Calculated properties

r2SCAN meta-GGA gives merwinite (tricalcium magnesium disilicate) a K/μ of 1.98, a longitudinal sound velocity vL of 7.45 km s⁻¹, a shear wave velocity of 4.09 km s⁻¹, a vm of 4.56 km s⁻¹, a Debye characteristic temperature of 598 K and an amorphous limit of the lattice thermal conductivity of 1.7 W m-1 K-1.

r2SCAN meta-GGA gives Al2 Sn5 Sr5 in C2/m, #12 a 4d-projected local density of states at the Fermi level per eV per strontium atom of 0.36, a 3p-projected local density of states at the Fermi level per eV per aluminum atom of 0.39, a 5s-projected local density of states at the Fermi level per eV per tin atom of 0.016 and a 5p-projected local density of states at the Fermi level per eV per tin atom of 0.42.

r2SCAN meta-GGA predicts that TmPd2In in Fm-3m has an ε″ (interband, 3 eV) of 4.8 and an ε″ (interband, 5 eV) of 8.4.

r2SCAN+rVV10 predicts that Ce2 Te5 in Cmcm, #63 has an absolute value of the spin moment μS at the Ce site (SOC included) of 0.98 μ_B and a net spin magnetisation including spin-orbit coupling of 1.94 μB per formula unit.

r2SCAN+rVV10 gives Ag1 K1 S2 Zn1 in Cmme, #67 an energy separation ΔE to the next valence band of 0.81 eV.

r2SCAN+rVV10 gives Ca2 Cl6 Pb1 in P-31m, #162 a Ca–Cl nearest-neighbor distance of 2.72 angstrom and a Pb–Cl nearest-neighbor distance of 2.90 angstrom.

r2SCAN+rVV10 predicts that ordered Hg0.5Zn0.5Te in Cm, #8 has an average Bader volume per Hg atom of 29.1 Å³, an average Bader volume per Zn atom of 17.2 Å³ and an average Bader volume per Te atom of 39.2 Å³.

r2SCAN+rVV10 gives C8H8N8O7 in P-1 an average Bader volume per C atom of 8.6 Å³, an average Bader volume per H atom of 4.2 Å³, an average Bader volume per O atom of 15.6 Å³ and an average Bader volume per N atom of 10.7 Å³.

r2SCAN meta-GGA gives F1 Ho1 O4 S1 in Pnma, #62 an average volume per atom of 12.9 Å³ per atom.

r2SCAN+rVV10 predicts that Ba3Al2As4 in Pnma has an E_f of -1.19 eV per atom.

r2SCAN+rVV10 predicts that Rb4HCl2F in P2/m has a principal EFG component Vzz at the H site of -0.029 ×10²¹ V/m², an EFG asymmetry parameter η at the H site of 0.29, an absolute value of eQV_zz/h at the hydrogen nucleus of 0.0020 MHz, a highest ν_NQR(H) of 0.0016 MHz, a principal EFG component Vzz at the F site of -0.30 ×10²¹ V/m² and an EFG asymmetry parameter η at the F site of 0.78.

r2SCAN meta-GGA gives lead(II) arsenate in P21/c, #14 an energy separation ΔE to the next valence band of 0.00 eV.

r2SCAN meta-GGA gives As1 Sc1 V1 in Pnma, #62 an average Bader volume per Sc atom of 11.3 Å³, an average Bader volume per V atom of 14.3 Å³ and an average Bader volume per As atom of 24.2 Å³.

r2SCAN meta-GGA gives Co2 Ga1 Mg3 in Fd-3m, #227 a ⟨q_Bader⟩(Mg) of 1.42 e, a ⟨q_Bader⟩(Co) of -1.83 e and a ⟨q_Bader⟩(Ga) of -0.60 e.

r2SCAN meta-GGA gives GdY7O12 in I212121 a conduction-band effective mass along a of 0.61 m₀, an electron mass parallel to the c-axis of 0.63 m₀ and a me* along b of 0.65 m₀.

HSE06 hybrid DFT gives C4H4BrN2O3Rb in P21/c, #14 a calculated min. direct gap of 4.41 eV and a calculated band gap with SOC of 4.33 eV.

r2SCAN shifted to the HSE06 gap predicts that F1 Np1 O1 in Pmmn, #59 has a calculated blueshift of the absorption onset from the bandgap of 0.08 eV, an absorption threshold for vertical transitions at α = 10 μm⁻¹ of 2.90 eV, an α_dir(589 nm) of 0.00 per μm and an ideal solar conversion efficiency of a 0.5 micron thick PV cell without phonon-assisted absorption of 6.7 %.

r2SCAN meta-GGA gives Al9 Ba1 Rh1 in P63/mmc, #194 a rigidity modulus of 37.6 GPa, a modulus of elasticity in tension of 96.9 GPa, a Poisson's ratio σ of 0.29, a ρ_calc of 3.86 g cm⁻³, a bulk modulus of 73.3 GPa and an A^U of 1.0.

r2SCAN meta-GGA predicts that calcium magnesium tungstate in P21/c, #14 has an energy separation ΔE to the next valence band of 0.00 eV.

r2SCAN meta-GGA predicts that Mg2 Rh5 Si3 in Cmc21, #36 has an average volume per atom of 14.2 Å³ per atom.

r2SCAN meta-GGA gives In2 Sc4 Zr1 in P-1, #2 a ⟨q_Bader⟩(Sc) of 1.04 e, a ⟨q_Bader⟩(Zr) of -0.20 e and a ⟨q_Bader⟩(In) of -1.97 e.

r2SCAN meta-GGA gives IrV2Te6 in C2/m an Ir–Te nearest-neighbor distance of 2.66 angstrom and a V–Te nearest-neighbor distance of 2.69 angstrom.

r2SCAN+rVV10 shifted to the HSE06 gap gives Ba1 Mn1 S4 Sn1 in Fdd2, #43 a refractive index for 589 nm light polarised parallel to the a-axis of 2.32, a refractive index along the b axis at 589 nm of 2.24 and a n (E ∥ c, λ = 589 nm) of 2.42.

r2SCAN+rVV10 gives C6H16I4N2Pb in P21/c a me* along b of 0.28 m₀ and an electron mass parallel to the c-axis of 0.33 m₀.

r2SCAN meta-GGA gives F3 K1 N1 O3 Sb1 in Pbca, #61 a ⟨q_Bader⟩(K) of 0.92 e, a ⟨q_Bader⟩(Sb) of 2.20 e, a ⟨q_Bader⟩(N) of 0.88 e, a ⟨q_Bader⟩(O) of -0.58 e and a ⟨q_Bader⟩(F) of -0.76 e.

r2SCAN+rVV10 predicts that Na3 Sc3 Te8 Ti1 in R-3m, #166 has a Sc 3d electron count per atom (filled states) of 1.7, a Ti 3d electron count per atom (filled states) of 2.6, a Ti 3d-band center vs. VBM (occupied states) of -2.52 eV, a Te 5s electron count per atom (filled states) of 1.8, a Te 5s-band center vs. VBM (occupied states) of -10.92 eV and a Te 5p electron count per atom (filled states) of 4.8.

r2SCAN+rVV10 gives Bi1 Li1 Yb1 in Pnma, #62 an average Bader volume per Li atom of 3.8 Å³, an average Bader volume per Yb atom of 19.7 Å³ and an average Bader volume per Bi atom of 50.6 Å³.

r2SCAN meta-GGA gives Zr2Ni7 in C2/m a worst-axis resistivity scaling figure of merit ρ0 × λ of 14.7 ×10⁻¹⁶ Ω m².

r2SCAN meta-GGA gives Nb1 Sn1 Ta1 in I4mm, #107 a reflectance at 450 nm of 49 %, a reflectance at 550 nm of 52 %, a reflectance at 633 nm of 53 % and a reflectance at 650 nm of 53 %.

r2SCAN meta-GGA predicts that Ba1 Ca1 O48 P12 Zr8 in P-1, #2 has an average volume per atom of 14.8 Å³ per atom.

r2SCAN meta-GGA gives C2 Ti1 V3 Zn2 in P3m1, #156 a calculated bandgap of 0.00 eV.

r2SCAN meta-GGA gives Ho3 Rh9 Si2 Sn3 in P-62m, #189 a bulk elastic modulus of 170 GPa.